Simulation summary

SOGGA run on MoSn3S7Te (P3m1) (remark: doubtful: it includes the strain energy of another functional's geometry) finished: formation enthalpy = -0.35 eV per atom
PET-OMat-S (machine-learned potential) run on Ca₂Ni₃P (R-3m, rhombohedral) finished: average volume per atom = 15.2 Å³ per atom